First-principles data

r²SCAN+U run on betaII-lithium manganese silicate finished: d_NN(Si–O) = 1.64 angstrom, d_NN(Li–O) = 1.94 angstrom, d_NN(Mn–O) = 2.06 angstrom